First-principles data

| compound | space group | method | result | measured |
|---|---|---|---|---|
| cubic Sc2O3 | Ia-3 | rev-vdW-DF2 | lattice constant a 9.840 angstrom | a = 9.845 Å (cubic) |
| Ba₄Ge₃S₉Cl₂ | P6₃ | DFT (r2SCAN) | ΔEf -1.61 eV/atom | - |
| corundum (Al₂O₃) | - | DFT (PBE) | elastic tensor component C33 452 GPa; elastic tensor component C44 130 GPa; elastic tensor component C66 149 GPa | C33 502 GPa (corundum, single crystal, adiabatic), C44 147 GPa (corundum, single crystal, adiabatic), C66 168 GPa (sapphire, single crystal) |
| titanium nickel oxide Ti₄Ni₂O | Fd-3m | r2SCAN+rVV10 | Ti spin moment 0.40 μ_B; Ni spin moment 0.36 μ_B | - |